Within HSE06 on r2SCAN geometries, an In atom (bonded to 5 O; to 6 O without the defect; 2.44 Å from the defect) at an O vacancy holding one H (charge +1; as H on metal; the missing O was bonded to 3 In and 1 Ga; nearest metals Ga at 1.9 Å, In at 2.2 Å, In at 2.4 Å, In at 2.6 Å and Zn at 3.3 Å) in low-density amorphous InGaZnO$_4$ (5.53 g/cm³) (remark: such values missed their lab check, which had only other elements; a learned potential made the glass; includes a lasting rearrangement of the glass) is found to have a ¹¹⁵In nuclear quadrupole coupling constant (C_Q) of -239 MHz.